According to PBEsol, TmLi2In (space group Fm-3m, no. 225) (in the unit cell of TmAu2In) has a second-order elastic constant C12 of 23.17 GPa, a second-order elastic constant C44 of 33.00 GPa, a maximum spin magnetic moment on a single atom of 1.354 Bohr magnetons, a Poisson's ratio (Hill) of 0.207, an aggregate compressional wave velocity VP of 3.301 km s⁻¹ and an aggregate shear-wave velocity VS of 2.006 km s⁻¹.